Ti3Br7Cl (Cm, no. 8)
functional: HSE
theoretical least direct gap: 1.11 eV

Y5Pt2In4 (Pbam, no. 55)
functional: r²SCAN
states at the Fermi level: 0.54 per eV per atom